DFT results

Task: estimate the r²SCAN result for β-mercury tetraborate (remark: signs depend on the cell's orientation).
Answer: ionic contribution to the Pockels coefficient r13 3.29 pm/V, ionic contribution to the Pockels coefficient r23 2.43 pm/V, ionic contribution to the Pockels coefficient r33 4.56 pm/V, ionic contribution to the Pockels coefficient r42 1.49 pm/V and ionic contribution to the Pockels coefficient r51 0.81 pm/V

Q: What does r²SCAN+rVV10 give for InSiTe3 in C2/m?
A: The distance to the convex hull is 0.0 meV per atom, the atomisation energy per atom is 3.29 eV/atom, the density is 5.52 g cm⁻³ and the formation enthalpy with spin-orbit coupling is -0.287 eV/atom.

Task: estimate the r²SCAN+SOC result for tetragonal Ru2Ge3 (remark: The undoped crystal's own electrons and holes change the coefficient by 10 μV/K or more up to 10¹⁸ per cm³ at 600 K and up to 10¹⁹ at 900 K, and the second set's often at heavier doping and lower temperature too. Those values hang on the gap, and on giving electrons and holes the same relaxation time. HSE06 gives these bands a gap of 0.78 eV).
Answer: electrical conductivity per relaxation time σ/τ of the undoped material at room temperature 0.00042 ×10¹⁸ per Ω m s, electrical conductivity per relaxation time σ/τ of the undoped material at 600 K 0.10 ×10¹⁸ per Ω m s and electrical conductivity per relaxation time σ/τ of the undoped material at 900 K 0.73 ×10¹⁸ per Ω m s

Task: estimate the r²SCAN result for Ti3Sc4O12 in P1.
Answer: optical permittivity ε_opt 5.36, ionic dielectric constant 24.8, index of refraction (n) 2.31, birefringence 0.081, reflectance in the transparent region below the gap 0.157 and electronic polarizability 28.7 Å³ per formula unit

Q: What does r²SCAN give for CdBiS2Br in C2/m (at 300 K)?
A: The force from third-order IFCs as % of that from second-order IFCs at classical thermal displacements is 20, the four-phonon scattering as a percentage of all scattering of heat-carrying phonons is 13 and the percentage of lattice thermal conductivity from wave-like tunnelling is 20.

Task: estimate the r²SCAN result for SnIn15O24 in C2.
Answer: calculated band gap with SOC 0.00 eV

Experiment gives SbO2 (phase not stated) a refractive index of 2 (at 589 nm, 298 K).
Q: What does HSE give for diantimony tetroxide in Pnna?
A: The optical permittivity ε_opt is 4.56, the index of refraction (n) is 2.14, the birefringence is 0.114, the reflectance in the transparent region below the gap is 0.131 and the electronic polarizability is 5.12 Å³ per formula unit.

Task: estimate the r²SCAN+U result for NiMgSiO4 in Pnma (at 300 K).
Answer: frequency at which the normalised accumulated lattice thermal conductivity reaches 50% 91 1/cm and frequency at which the normalised accumulated lattice thermal conductivity reaches 90% 213 1/cm

Q: What does r²SCAN give for ZnHfN2 in P3m1?
A: The main Raman peak position is 500 1/cm, the area percentage of the strongest Raman peak is 40, the Raman scattering efficiency S of the strongest mode is 300 ×10⁻⁹ per cm per sr, the total Raman efficiency S_tot is 740 ×10⁻⁹ per cm per sr and the mean optical dielectric constant is 7.47.

Q: What does r²SCAN+SOC give for Al2Ru3Si3 in P-1 (remark: The undoped crystal's own electrons and holes change the coefficient by 10 μV/K or more up to 10¹⁸ per cm³ at 300 K, up to 10¹⁹ at 600 K and up to 10²⁰ at 900 K, and the second set's often at heavier doping and lower temperature too. Those values hang on the gap, and on giving electrons and holes the same relaxation time. HSE06 gives these bands a gap of 0.60 eV)?
A: The undoped σ/τ along the least conducting axis at room temperature is 0.014 ×10¹⁸ per Ω m s, the undoped σ/τ along the least conducting axis at 600 K is 0.37 ×10¹⁸ per Ω m s and the undoped σ/τ along the least conducting axis at 900 K is 1.6 ×10¹⁸ per Ω m s.

Q: What does r²SCAN give for In4Sc2O9 in P-3c1?
A: The closest Sc–O contact distance is 2.07 angstrom and the closest In–O contact distance is 2.13 angstrom.

Q: What does r²SCAN+U give for double perovskite In2MnNiO6?
A: The rms vibrational amplitude of nickel along a single axis at T = 298 K is 0.062 angstrom, the rms vibrational amplitude of manganese along a single axis at T = 298 K is 0.055 angstrom, the rms vibrational amplitude of indium along a single axis at T = 298 K is 0.069 angstrom and the rms vibrational amplitude of oxygen along a single axis at T = 298 K is 0.078 angstrom.